crystal; system; functional; remark; shift of the top interface's electron barrier from the unmodified interface's [eV]
a shorted capacitor of polar (Pca21) Hf0.5Zr0.5O2 (001) between W(110) electrodes; 8 cation planes thick, ordered alloy, bcc W strained to fit the film, abrupt single-domain model, polarization counted from cubic fluorite, with Nb in place of the metal of the electrode's first plane at its top interface, polarized away from the top interface; LDA on r2SCAN+rVV10 geometries; not checked against measurements; -0.35
(111)-oriented polar orthorhombic Hf0.5Zr0.5O2 (space group Pca2_1) between short-circuited (0001)-oriented ruthenium electrodes; 6-cation-plane ordered-alloy film, hcp Ru electrodes strained to the film's in-plane lattice, abrupt monodomain model, P referenced to cubic fluorite, top electrode's interfacial plane replaced by Ta, polarization directed toward the top interface; LDA on r2SCAN+rVV10 geometries; "not checked against measurements; the film became distorted at an interface"; -0.72
a shorted capacitor of polar (Pca21) Hf0.5Zr0.5O2 (001) between Ti-ended TiN(111) electrodes; 8 cation planes thick, ordered alloy, rock-salt TiN strained to fit the film, abrupt single-domain model, polarization counted from cubic fluorite, with W in place of the metal of the electrode's first plane at its top interface, polarized toward the top interface; PBEsol on r2SCAN+rVV10 geometries; "not checked against measurements; the reference film became distorted at an interface"; 1.06